At the r2SCAN meta-GGA level, the (0 1 0) surface of Hg₅CdS₆ [#8] shows an E_vac − E_VBM of 5.91 eV.
According to r2SCAN meta-GGA, the (11-20) surface of Cs3Bi2V3O12 [P63] has an E_vac − E_VBM of 5.51 eV.
At the r2SCAN meta-GGA level, the (0 0 1) surface of Cs₂TiSnMo₂O₈(AsO₄)₂ [#2] shows an E_vac − E_VBM of 5.44 eV.
At the r2SCAN meta-GGA level, the (1 1 1) surface of Ga₂Al₃O₈ [#12] shows an E_vac − E_VBM of 7.13 eV.
At the r2SCAN meta-GGA level, the (30-1) surface of Cd2Si2AsP3 [C2] shows an E_vac − E_VBM of 5.43 eV.
At the r2SCAN+U level, the (0 0 1) surface of V₂Mo₂O₁₁ [#12] shows an E_vac − E_VBM of 8.18 eV.
According to r2SCAN meta-GGA, the (1 0 0) surface of CaGeN₂ [#33] has an E_vac − E_VBM of 3.80 eV.
At the r2SCAN meta-GGA level, the (0001) surface of MgPtO₃ [#148] shows an E_vac − E_VBM of 5.85 eV.